DFT results

r2SCAN+rVV10 gives a rearranged form of hydroxylated tetragonal SrTiO3(001), SrO-ended, with OH that bridge two Sr and lattice OH, after replacing 3.3 OH per nm² by Cl (1.21 nm² cell) (remark: from a provisional projection) an average ICOHP of the Cl-Sr bonds for added Cl coordinated to 2 Sr of -1.05 eV and an average Cl–Sr ICOBI of added Cl atoms coordinated to 2 Sr of 0.16.